Au2PbGa2 (P63/mmc); MACE-MPA-0 (machine-learned potential); heat of formation -0.2 eV per atom